aqueous cleavage of the Si-N bond of Si(NH2)(OH)2-NH2 (a cluster model of silicon nitride) by the HO2⁻ anion with its O-O bond intact, extra explicit waters: 3, etchant: 1 M, mechanism: associative by LC-ωPBE-D3(BJ)/SMD//B3LYP-D4 (remark: this method missed its lab check; the change with temperature is unreliable; ωB97M-V's Si-N barriers are far below those from measured etch rates) => log10 of the Eyring rate constant per bond (s⁻¹) at 80 °C and 1 M etchant 6.1
bare anatase TiO2(101), As atom (bonded to 3 H, and to Ti of the surface) of intact adsorbed AsH3, coverage 0.86 per nm² by r2SCAN on r2SCAN+rVV10 geometries => Q_Bader of As (ground state) 0.70 e, final-state partial charge on As from Bader analysis, including the charge of the core hole 0.56 e, Bader electron gain ΔN of the adsorbate in response to core ionization (overestimates the transferred charge) 0.15